First-principles data

[LDA] HfVInC (P-3m1, no. 164), on the lattice of TiVInC: density of states within about 0.2 eV of the Fermi level = 0.575 states/eV per atom
[HSE06] ZnPSe (Pmn21): calculated band gap = 0.00 eV
[PET-OMAD-S (machine-learned potential)] Ta3Nb4 (I4/mmm, no. 139), -2.4% biaxial strain in the (001) plane, other dimensions held: energy relative to the unstrained cell = 21.85 meV/atom, mean in-plane stress, positive in tension = -8.778 GPa
[r²SCAN] MgCd2HgSe4 (I-42m): mean electron effective mass = 0.11 electron masses